{"formula": "Al5As2Sb3", "sg": "Cm", "case": "(010) surface, 4.2 Å film", "xc": "HSE12s", "theoretical direct gap E_g,dir [eV]": 2.311}
{"formula": "Nb2MoCu", "sg": "P4/mmm", "case": "neutral Cu-on-Nb antisite, 32-atom cell, from the pure elements", "xc": "r2SCAN+D3(BJ)-ATM", "defect formation energy [eV]": 1.03}
{"formula": "orthorhombic In2VO5", "sg": "Cmcm", "xc": "PBEsol+DMFT", "maximum dynamically screened moment of a d shell in the paramagnetic state [Bohr magnetons]": 0.984, "maximum instantaneous local moment of a d shell [Bohr magnetons]": 1.528}
{"formula": "tetragonal WSO2", "sg": "P4/mmm", "xc": "PET-OMAD-S (machine-learned potential)", "remark": "doubtful: the cell and its end members may not have kept one structure", "mixing energy relative to WO3 and WS3 in the Pm-3m structure [meV per atom]": 4.503}
{"formula": "rhombohedral V2CS", "sg": "R-3m", "case": "Vac_S^0, supercell of 28 atoms", "xc": "PBEsol+DMFT", "maximum dynamically screened moment of a d shell in the paramagnetic state [Bohr magnetons]": 0.217, "maximum instantaneous local moment of a d shell [Bohr magnetons]": 1.811}
{"formula": "rhombohedral V2Te3", "sg": "R-3c", "case": "Te_V^0, supercell of 30 atoms", "xc": "PBEsol+DMFT", "maximum dynamically screened moment of a d shell in the paramagnetic state [Bohr magnetons]": 2.328, "maximum instantaneous local moment of a d shell [Bohr magnetons]": 2.753}
{"formula": "monoclinic Zr2CoGe2", "sg": "C2/m", "case": "Hf_Zr (15-fold site), x_Hf = 12.5%", "xc": "r²SCAN", "density of states N(E) averaged over approximately E_F ± 0.4 eV [states/eV per atom]": 0.628}
{"formula": "tetragonal Ca2PtAuN", "sg": "P4/mmm", "case": "Pt_Au^0, 30-site supercell, all Δμ = 0 relative to the elemental phases", "xc": "HSE", "remark": "doubtful: it includes the strain energy of another functional's geometry", "defect formation energy [eV]": -0.22}
{"formula": "trigonal Ca3Al4Sn2", "sg": "P31m", "case": "Ca_Sn^0, supercell of 54 atoms", "xc": "r²SCAN", "density of states N(E) averaged over approximately E_F ± 0.4 eV [states/eV per atom]": 0.337}
{"formula": "orthorhombic Ta3W2Mo", "sg": "Cmmm", "xc": "PET-OMAD-S (machine-learned potential)", "formation energy from the elements [eV atom⁻¹]": -0.11}
{"formula": "La8As3PS4", "sg": "R-3m", "case": "neutral As interstitial, 32-atom cell", "xc": "GGA-PBEsol", "remark": "doubtful: a label or description may not fit the structure that was computed", "density of states N(E) averaged over approximately E_F ± 0.4 eV [states/eV per atom]": 0.309}
{"formula": "orthorhombic La4RhGa3", "sg": "Pmm2", "xc": "r²SCAN", "density of states N(E) averaged over approximately E_F ± 0.4 eV [states/eV per atom]": 0.883}